Calculated properties

- amorphous multicomponent oxide with In, Ga and Zn cations in a mole ratio of 2:3:1, O atom (of those within 4 Å) whose 1s level changes most at an O vacancy (charge +2): LAK with a full core hole on r2SCAN geometries (remark: such values missed their lab check; a learned potential made the glass; some sites include a lasting rearrangement of the glass) mean O K-edge absorption threshold energy over the 7 sites coordinated to 1 In and 2 Ga (defined at 0.25 Mb, 1 eV broadening, energy axis calibrated on the measured ZnO peak) 532.34 eV, mean O K-edge absorption onset over the 4 sites bonded to 1 In, 2 Ga and 1 Zn (cross-section threshold 0.25 Mb, 1 eV broadening, calibrated to the measured ZnO peak) 532.31 eV, E_centroid (O K-edge XAS, 528–548 eV, 1 eV broadening, calibrated to expt. ZnO peak, avg. of 36 sites) 538.41 eV, O K-edge XANES centroid energy (min. of 36 sites, range 528–548 eV, broadening 1 eV, calibrated to the expt. ZnO peak) 537.71 eV, highest of 36 site-resolved oxygen K-edge absorption centroids (taken from 528 to 548 eV, spectra broadened by 1 eV and calibrated to the experimental ZnO peak) 538.98 eV, 1-sigma spread of the intensity-weighted mean energy of the O K-edge absorption over 36 sites 0.26 eV
- OsAl in Pm-3m, Mo migration by the vacancy mechanism, on Al's site, paired with a vacancy of Al: PBEsol on r2SCAN geometries (remark: not checked against measurements; activation energies built on it missed their lab check) migration barrier in all three dimensions 5.01 eV, highest saddle-point energy for solute jumps, relative to the most stable solute–vacancy pair 5.01 eV
- isolated Nb adatom at the B-type step (triangular microfacet) on Ti(0001): transition-state theory on PBEsol (remark: the same calculation in r2SCAN+rVV10 missed its lab check on barriers; the adatom is metastable, as it's lower once it enters or rearranges the surface; the prefactor is assumed, and may be tenfold off) push-out rate per path for descending the step at 25 °C 1.3e+10 s⁻¹, push-out rate per path for descending the step at 100 °C 3.7e+10 s⁻¹, push-out rate per path for descending the step at 250 °C 1.2e+11 s⁻¹
- InP in F-43m, Si on In's site at the In core of the perfect 60° dislocation, Burgers vector 1/2⟨110⟩, line along ⟨110⟩, glide plane (111), core structure: glide set, with a 5/7 ring and a single period, one defect per 16.7 Å of line: HSE06 on r2SCAN geometries (remark: not checked against measurements; includes the potential of a charged line, which depends on the cell) (+1/-1) transition level above the bulk valence band maximum for the defect at the dislocation core 1.12 eV
- interstitial F in amorphous Ga-Zn-O with an Ga/Zn atomic ratio of 2/1, at a site where it rests at charge -1 as a fluoride ion, with F bonded to Ga at 1.84 Å, Fermi level at the conduction band minimum, against ½F2: HSE06 (remark: a learned potential made the glass; not checked against measurements; one site in one model) E_f (q = -1) -3.23 eV
- amorphous multicomponent oxide with In, Ga and Zn cations in a mole ratio of 1:4:1, In atom (bonded to 6 O at 2.04 to 2.35 Å), defect-free, quenched sample 6: r2SCAN with semicore states (remark: such values missed their lab check, which had only other elements; a learned potential made the glass; the sign means little, as η is near 1) ¹¹⁵In NQCC (C_Q) -188 MHz
- amorphous Al2O3 on an amorphous InGaZnO4 substrate, In atom (bonded to 5 O at 2.11 to 2.41 Å and 1 Cl at 2.58 Å; bonded to the added Cl; 0.4 Å into the amorphous Al2O3 from the interface) at an O vacancy with added Cl (charge +1; 2.1 Å into the amorphous Al2O3 from the interface) in a stack: r2SCAN ΔSCF on HSE06 geometries (remark: atoms' shifts narrowly missed their lab check; one small model of the interface; includes a wider rearrangement of the stack; the band offset between the layers probably has the wrong sign) In 3d CLS vs. mean BE inside defect-free a-InGaZnO4 0.88 eV
- Ir atom inserted into amorphous AlN, charge +3, Fermi level at mid-gap, mean over cells' lowest sites: HSE06 on r2SCAN geometries (remark: not checked against measurements; a learned potential made the glass; charge or spin leaves the guest in some cells) solution energy relative to an isolated Ir atom -1.68 eV
- surface reaction Si3H8(ad) → SiH3SiHSiH3(ad) + H(ad) on the Si termination of tetragonal WSi2(112) in the presence of preadsorbed Si (14.5 atoms per nm²), 1.24 nm² cell: harmonic transition-state theory on rev-vdW-DF2 (remark: this method missed its lab check on clean surfaces' barriers; the surface itself rearranges; the layer rearranges into a lower form than its reference; the search may have missed a lower arrangement of the layer) log10 of the reaction probability per incident gas molecule at 300 °C -0.6
- bare (10-10) face of GaN, C atom (bonded to H, 2 C and Mg; one of 4 alike) of intact adsorbed MgCp2, coverage 1.01 per nm²: HSE06 ΔSCF on r2SCAN+rVV10 geometries (remark: its lab check passed, but had no case like this; partly dissociated, with a bond stretched by over 18%) C 1s BE (vs. E_vac of the adsorbate-free surface, one-point calibration to experiment) 289.73 eV
- Sb on Si's site with added H near the interface of nitrided SiO2 on the polar faces of 4H-SiC, 3.1 Å into the 4H-SiC from interface 1, the Si face, (0001), of 4H-SiC against nitrided SiO2: HISS (remark: one site in one model; its depth differs with its charge; not checked against measurements) E_bind of H (isolated-atom reference, positive = stable against loss of the atom), same charge +1 with and without the atom 1.88 eV, E_bind of H (isolated-atom reference, positive = stable against loss of the atom), same charge 0 with and without the atom 3.78 eV, hydrogen binding energy referenced to the isolated atom (εF = E_VBM of 4H-SiC, positive if favorable) 3.32 eV, binding energy with respect to free atomic hydrogen for a mid-gap Fermi level in 4H-SiC (positive means favourable) 2.18 eV, energy cost of removing the bound H as a free atom with EF at the conduction band edge of 4H-SiC 3.65 eV
- the aqueous cleavage of the Si-O bond of SiF3-OSi(OH)3 (a cluster model of SiO2) by HF2⁻, 6 further explicit waters, etchant at 1 mol/L, associative path: ωB97M-V/SMD//B3LYP-D4 (remark: this method missed its lab check) Eel(reactant complex) − Eel(separated reactants) -50.1 kJ/mol, electronic energy of the first transition state (Si-F bond formation) relative to the separated reactants -46.0 kJ/mol, ΔE_elec of the first intermediate (adduct) vs. separated reactants -92.0 kJ/mol, second-TS electronic energy referenced to the separated reactants, Si-F forms and H transfer -73.6 kJ/mol, electronic energy ΔE of intermediate 2 (adduct) referenced to the free reactants -120.8 kJ/mol, relative electronic energy of TS3 (H transfer, separated reactants set to zero) -116.8 kJ/mol
- a-GaZnO (Ga:Zn = 1:2), O atom (bonded to 3 Ga; 3.76 Å from the defect) at interstitial H (charge +1; as a hydroxyl; nearest metals Ga at 2.5 Å, Zn at 2.6 Å, Zn at 2.7 Å, Ga at 2.8 Å and Zn at 3.0 Å): HSE06 on r2SCAN geometries (remark: such values missed their lab check; a learned potential made the glass; includes a lasting rearrangement of the glass) ¹⁷O NMR quadrupolar coupling parameter C_Q 5.00 MHz
- pre-reaction complex of the gas-phase ligand exchange W(CH3)6 + Zn(C2H5)2 → W(C2H5)(CH3)5 + Zn(C2H5)(CH3), singlet: ωB97M-V//ωB97X-D3(BJ) (remark: not checked against measurements) relative enthalpy ΔH at 298 K (isolated reactants taken as zero) -18.7 kJ/mol
- the gas-phase dissociative electron attachment e⁻ + GeCl3(OMe) → GeCl3⁻ + OCH3: CCSD(T)//ωB97X-D3(BJ) (remark: not checked against measurements) thermodynamic threshold energy at 0 K -0.03 eV
- bare, distorted (100) surface of cubic TaN, N atom (bonded to 2 C and Si) of intact adsorbed SiH(NMe2)3, coverage 0.65 per nm²: RPBE ΔSCF on r2SCAN+rVV10 geometries (remark: not checked against measurements; the thin slab distorts; the surface is metastable, as it has a lower form; the slab is probably too thin, so it may be 0.4 eV off; the hole is probably overscreened in this small cell) EB(N 1s) + Φ(adsorbate-free surface) − EB(N 1s, N bonded to 2 C and Si in gas-phase SiH(NMe2)3) -1.13 eV
- gaseous V(NCO)4, name: tetrakis(isocyanato)vanadium: B2GP-PLYP-D3(BJ)//ωB97X-D3(BJ) (remark: not checked against measurements) IP_vert 7.78 eV, adiabatic ionization energy 7.71 eV, VEA 3.40 eV, adiabatic EA 4.01 eV, anion VDE 4.58 eV
- amorphous In-Ga-Zn oxide (In:Ga:Zn = 3:2:1), O atom (bonded to 2 In and 1 Ga; 2.89 Å from the defect) at an O vacancy holding one H (charge -1; as H on metal; the missing O was bonded to 2 In and 1 Ga; nearest metals Ga at 1.9 Å, In at 2.3 Å, In at 2.3 Å, In at 3.3 Å and In at 3.5 Å): r2SCAN (remark: not checked against measurements; a learned potential made the glass; it may ionize in a larger cell; metals trap two of the electrons, and in HSE06 such forms are almost never as stable as charge +1; without the cell's charged background, about 0.2 eV higher per unit of positive charge; with the core hole its sign may differ) initial-state O 1s core-level shift (CLS) from the mean O binding energy in the defect-free film -0.58 eV, change in the atom's initial-state O 1s binding energy on introducing the defect 0.22 eV
- bare α-quartz SiO2(0001), closed by siloxane bridges, etch step (*O)SiF3 + HCl(g) → *OH + SiClF3(g) (HCl breaking the last Si-O back bond; once the site has reacted with 3 HF), 1.44 nm² cell: transition-state theory on HSE06-D3(BJ)//r2SCAN+rVV10 with a CCSD(T) cluster correction (remark: r2SCAN+rVV10 missed its lab check on barriers) common logarithm of the rate in s⁻¹ per empty site for crossing the barrier from the gas at 1 Torr and 25 °C -21.6, common logarithm of the rate in s⁻¹ per empty site for crossing the barrier from the gas at 1 Torr and 250 °C -11.4, common logarithm of the rate in s⁻¹ per empty site for crossing the barrier from the gas at 1 Torr and 600 °C -5.9, log10 of the rate constant in s⁻¹ for passage from the adsorbed state through the TS at 25 °C -16.0, log10 of the rate constant in s⁻¹ for passage from the adsorbed state through the TS at 250 °C -4.5
- a-GaZnO (Ga:Zn = 1:1), O atom (bonded to 2 Ga and 1 Zn; 3.18 Å from the defect) at interstitial H (charge +1; as a hydroxyl; nearest metals Ga at 2.4 Å, Zn at 2.5 Å, Ga at 2.6 Å, Zn at 3.1 Å and Zn at 3.1 Å): r2SCAN (remark: such values missed their lab check; a learned potential made the glass; includes a lasting rearrangement of the glass) ¹⁷O NMR quadrupolar coupling parameter C_Q 5.57 MHz, EFG asymmetry parameter η 0.50
- HfCp2(NH)Cl adsorbed on Hf/N-terminated HfN(100): optB88-vdW//rev-vdW-DF2 (remark: the same calculation in rev-vdW-DF2 missed its lab check) energy of formation from Hf(s), CH4(g), HCl(g), NH3(g) and H2(g) 4.70 eV
- the aqueous conversion of [Ag(C2O4)2]³⁻ (roughly T-shaped, singlet, ligand bound by 3 carboxyl O) to [Ag(C2O4)2]³⁻ (tetrahedral, singlet, ligand bound by 4 carboxyl O), ligand, in any protonation state: oxalate: PBE0-D3(BJ)/SMD//B3LYP-D4 with no outer waters (remark: not checked against measurements) standard free energy change ΔG° at 25 °C 3.1 kJ/mol
- gaseous Se(OH)2, name: dihydroxoselenium: G0W0@ωB97X-D3(BJ)//ωB97X-D3(BJ) (remark: not checked against measurements) electron binding energy of occupied level 8, numbered downward from the highest with degenerate levels taken together 22.4 eV, electron binding energy of occupied level 9, numbered downward from the highest with degenerate levels taken together 31.5 eV, electron binding energy of occupied level 10, numbered downward from the highest with degenerate levels taken together 32.3 eV
- hydrogenated amorphous SiC with 42 atomic percent hydrogen (simulated as Si40C44H60), reaction Si-H + HBr → Si-Br + H2 of one molecule with one Si-H bond, at one 1.48 Å bond picked as typical, with the attacked Si bonded to 1 H, 1 C and 2 Si, and the leaving H to 1 Si, with the molecule beside it, before it reacts: r2SCAN+rVV10 (remark: the glass is a bond-switching model; other bonds change too; the molecule is no longer intact at the start) net charge on the attacked Si by Bader partitioning 1.62 e, Bader charge q(H) of the leaving atom -0.74 e, net Bader charge on the reacting molecule's Br -0.71 e, AIM charge on the hydrogen atom being transferred -0.63 e
- O vacancy with 2 added H near the a-HfO2/a-SiO2 interface (model 2), 0.3 Å into the amorphous HfO2 from interface 1: HSE06 (remark: one site in one model) net spin moment of the cell at charge +1 1 μ_B, largest atomic Hirshfeld spin population, on Hf, charge state +1 0.39 μ_B
- bare (100) face of MgO, Cl atom (bonded to Ta) of intact adsorbed TaCl5, coverage 0.71 per nm²: r2SCAN ΔSCF on r2SCAN+rVV10 geometries (remark: not checked against measurements; a bond of the surface opens) Cl 2p3/2 CLS relative to gas-phase TaCl5 (Cl bonded to Ta, averaged over 5 atoms) -3.06 eV, initial-state contribution to the Cl 2p3/2 XPS shift relative to Cl bonded to Ta in the isolated TaCl5 molecule, averaged over 5 such atoms -2.12 eV, CLS_FS of Cl 2p3/2 with respect to Cl bonded to Ta in gaseous TaCl5, a mean over 5 such atoms -0.94 eV
- (111)-oriented germanium passivated with one hydrogen atom on each topmost atom, ordered monolayer of the alkyne C6H10 (Ge-H* + R-C≡CH → Ge-CH=CHR*, R = butyl): r2SCAN+rVV10 on rev-vdW-DF2 geometries (remark: not checked against measurements; a small difference, which magnifies errors) reaction energy ΔEr per molecule inserted into the monolayer (from 3.61 to 4.81 molecules/nm², negative if downhill) -2.5 eV
- C in Fd-3m, Mn on C's site, charge -1, atom: C with 3 C at 1.51 Å and 1 Mn at 1.74 Å, 1.7 Å from the defect: r2SCAN ΔSCF (remark: such values missed their lab check; one k-point can split like atoms by about 0.3 eV) C 1s BE shift vs. pristine crystal -2.87 eV, initial-state contribution to the C 1s core-level shift relative to the perfect crystal -2.70 eV, ΔEB(C 1s) due to final-state effects (vs. the pristine host) -0.17 eV
- 2H-MoSe2 (P63/mmc) substitutionally doped with fluorine to 3.2×10²⁰ cm⁻³ (1% of the selenium sites), bulk layered crystal, periodic array of neutral dopants, at the undoped r2SCAN+rVV10 lattice, site symmetry m, no spin-orbit coupling: r2SCAN on r2SCAN+rVV10 geometries (remark: not checked against measurements) calculated undoped host band gap 0.998 eV
- the gas-phase dissociative electron attachment e⁻ + FeCp(SiH3)(CO)2 → Fe(SiH3)(CO)2⁻ (rearranged) + Cp: r2SCAN-D4//ωB97X-D3(BJ) (remark: not checked against measurements; the double hybrid and the other functionals disagree) thermodynamic threshold energy at 0 K 2.28 eV
- diamond cubic Si in Fd-3m, As on Si's site next to interstitial Cl, net spin 0 μB at charge +2 and 1 μB at charge +1: DD-r2SCAN (remark: one charge is never the lowest (negative U); the pair isn't bound at some charges; such values missed their lab check) photon energy of vertical emission on electron capture at charge +2, if radiative 0.44 eV, vertical defect-to-conduction-band transition energy, initial charge +1 0.87 eV, vertical luminescence energy for valence-band hole capture, initial defect charge +1 0.28 eV, vertical excitation energy from the VBM to the defect level, initial charge state +2 0.71 eV
- am-Ga2O3, O atom (bonded to 3 Ga; 3.65 Å from the defect) at an O vacancy holding one H (charge -1; as H on metal; the missing O was bonded to 3 Ga; nearest metals Ga at 1.4 Å, Ga at 1.5 Å, Ga at 2.6 Å, Ga at 2.8 Å and Ga at 3.4 Å): LAK on r2SCAN geometries (remark: such values missed their lab check; a learned potential made the glass; the structure isn't a minimum in HSE06; metals trap two of the electrons) ¹⁷O NMR quadrupolar coupling parameter C_Q 6.12 MHz